Q: What does r²SCAN+rVV10 give for Mo(CO)6 adsorbed on a full inhibitor layer of trimethylamine (bound by NMe3 → C3H8N* + ½ H2; 3.4 per nm²), less one molecule per cell, on bare W(110) (1.48 nm² cell)?
A: The shortest distance from the molecule's O to the surface's W is 2.22 Å, the height of the precursor's Mo above the undisturbed layer's top heavy atom is 2.1 Å and the net Bader charge of the adsorbed molecule is -0.39 e.